## CrAsSe3 [Pnma], at 600 K
r2SCAN+rVV10 results
median phonon MFP for thermal transport: 7.0 nm
median phonon group velocity (heat-carrying modes): 1.7 km s⁻¹
thermal-conductivity-weighted median phonon lifetime: 4.0 ps

## γ-phosphorus(V) nitride, free holes
HSE06 with spin–orbit coupling results
S (300 K, doping 1e+18 cm⁻³): 649 μV/K
S (300 K, doping 1e+19 cm⁻³): 451 μV/K
S (300 K, doping 1e+20 cm⁻³): 256 μV/K
S (300 K, doping 1e+21 cm⁻³): 84 μV/K